DFT results

Mg15Mn [P-6m2, hexagonal], neutral magnesium monovacancy (V_Mg) (site 5 of 5), 48-atom supercell by rMS-RPBEl → density of states within about 0.4 eV of the Fermi energy 0.405 states/eV per atom, electron spin polarization in an energy window around EF -16.38 %, maximum site-projected spin moment 4.043 μ_B
Sc2ZnGa [Fm-3m] by r²SCAN-L → density of states within about 0.4 eV of the Fermi energy 0.627 states/eV per atom
Ta8Nb2C5 [P-1, triclinic], neutral tantalum monovacancy (V_Ta) (site 2 of 4), 30-atom supercell by DFT (PBEsol) → density of states within about 0.4 eV of the Fermi energy 0.455 states/eV per atom
NbWV2S8 [Pmm2] by OFR2 → density of states within about 0.4 eV of the Fermi energy 0.370 states/eV per atom, electron spin polarization in an energy window around EF -26.81 %, maximum site-projected spin moment 1.155 μ_B
Zr2V3Cr [R-3m], Hf substituting for Zr, 1 in 8 by DFT (r2SCAN) → density of states within about 0.4 eV of the Fermi energy 1.321 states/eV per atom
SrPd6Si4 [P-6m2, hexagonal] by HSEsol → density of states within about 0.4 eV of the Fermi energy 0.302 states/eV per atom
Zr5Si2As [Fmmm], W substituting for Zr (4-fold site), 1 in 20 by DFT (r2SCAN) → density of states within about 0.4 eV of the Fermi energy 0.709 states/eV per atom
Ta8Ni3Pt [P422] by DFT (PBEsol) → density of states within about 0.4 eV of the Fermi energy 0.863 states/eV per atom, VRH shear modulus G 96.57 GPa, Hill-averaged Young's modulus 255.3 GPa, maximum zone-centre phonon frequency ω_max of the modelled cell 347.1 cm⁻¹, mixing enthalpy with respect to I4/mcm Ta2Ni and I4/mcm Ta2Pt -4.576 meV per atom, polycrystalline Poisson's ratio ν (Hill average) 0.322
Pt2Si [P-62m, hexagonal] by DFT (PBEsol) → density of states within about 0.4 eV of the Fermi energy 0.215 states/eV per atom
Nb3Mo3CoAl [R3, rhombohedral], neutral cobalt monovacancy (V_Co), 32-atom supercell by DFT (r2SCAN) → density of states within about 0.4 eV of the Fermi energy 0.862 states/eV per atom, electron spin polarization in an energy window around EF 7.48 %, net spin magnetisation per cell 6.778 μ_B, maximum site-projected spin moment 1.707 μ_B
Sc6Ag5Cu [Immm, orthorhombic], neutral scandium monovacancy (V_Sc) (next to 6 Ag, 2 Cu and 6 Sc), 24-atom supercell by DFT (PBEsol) → density of states within about 0.4 eV of the Fermi energy 0.906 states/eV per atom
TiPd2 [I4/mmm, tetragonal], sodium-on-titanium substitution (Na_Ti), sublattice concentration 1/9 by hybrid DFT (HSE06) → density of states within about 0.4 eV of the Fermi energy 0.471 states/eV per atom
Nb4WC2N3 [P-6m2, hexagonal] by hybrid DFT (HSE06) → density of states within about 0.4 eV of the Fermi energy 0.264 states/eV per atom
Pd2Ge [P31m, trigonal], manganese-on-germanium substitution (Mn_Ge) (site 1 of 2), sublattice concentration 1/9 by OFR2 → density of states within about 0.4 eV of the Fermi energy 0.328 states/eV per atom, electron spin polarization in an energy window around EF 9.47 %, net spin magnetisation per cell 4.765 μ_B, maximum site-projected spin moment 4.033 μ_B
Pd7AlGe2 [I4/mmm] by OFR2 → density of states within about 0.4 eV of the Fermi energy 0.306 states/eV per atom
Co3RuAg6Cu6 [Pm] by DFT (r2SCAN) → density of states within about 0.4 eV of the Fermi energy 0.482 states/eV per atom, electron spin polarization in an energy window around EF -30.04 %, maximum site-projected spin moment 2.052 μ_B